Task: estimate the r²SCAN result for an O vacancy near the interface of monoclinic-phase HfO2(001) on an amorphous SiO2 layer (1.5 Å inside the m-HfO2 layer, measured from interface 1) (remark: one site in one model; the defect moves or rebonds away from this site; its rebonding leaves an atom further out short of a bond; the same calculation in HSE06 missed its lab check).
Answer: height of the +2/0 charge-state transition level above the valence band maximum of monoclinic HfO2 3.21 eV